DFT results

We ran r²SCAN+rVV10 on KNa2BiO4 (C2/m) and found that its magnetization M is 0.00 μB per atom.
When Ti2Cu2GeSi (P4/nmm) is calculated with r2SCAN, the theoretical electronic band gap is 0.00 eV.
When the Ti6ON5 (131) surface (C2/m) is calculated with the study of adsorption in BEEF-vdW (on RPBE's structures), the BEEF-vdW uncertainty in the adsorption energy of CO is 0.17 eV.
When Gd2Pd2O7 (Imma) is calculated with r2SCAN, the theoretical electronic band gap is 1.10 eV.
We ran HSE06 on Cu2SiO3 (P4_1) and found that its theoretical electronic band gap is 3.44 eV.
We ran r²SCAN+U+rVV10 on CaMg7Ni2O10 (C2/m) and found that its V/N is 9.6 Å³ per atom.
We ran r2SCAN on Nb4MoO13 (Pmm2) and found that its formation energy per atom is -2.69 eV atom⁻¹.
When ScGeTe3 (R-3) is calculated with r²SCAN+rVV10, the V/N is 31.0 Å³ per atom.
We ran r2SCAN on the CsTl2Bi2Ta3O12 (0001) surface (R-3m) and found that its surface formation energy is 0.05 J/m^2.
We ran r2SCAN on La2Co2Si2I (I4/mmm) and found that its maximum local magnetic moment is 0.83 Bohr magnetons, its magnetic polarization J is 0.00 T, its abs(P(E_F)) is 0.00 % and its magnetic energy difference ΔE = E_other − E_FM (lowest-energy other order) is -19 meV per magnetic atom.
When Mg11BeSi12SbAs23 (P1) is calculated with r²SCANh, the formation energy per atom is -0.40 eV atom⁻¹.
When Hf11Sn2N10 (P-6m2) is calculated with r2SCAN, the V/N is 13.1 Å³ per atom.
We ran r2SCAN on Li2MgCl4 (Fd-3m) and found that its modulus of rigidity is 15 GPa and its E-modulus is 38 GPa.
When Ba2Hg5In (Pmmn) is calculated with r2SCAN, the ρ is 9.49 g/cm^3, the decomposition energy ΔE_d (compound minus competing phases) is 18 meV per atom, the crystal binding energy relative to isolated atoms is 1.59 eV atom⁻¹ and the density of states at the Fermi energy is 0.55 per eV per atom.
We ran r2SCAN on the Ti13Re3Pt16N6 (110) surface (Pm-3m) and found that its surface formation energy is 2.30 J/m^2.
We ran r²SCAN+rVV10 on the Y3Si4 (010) surface (Cmcm) and found that its surface formation energy is 0.66 J/m^2.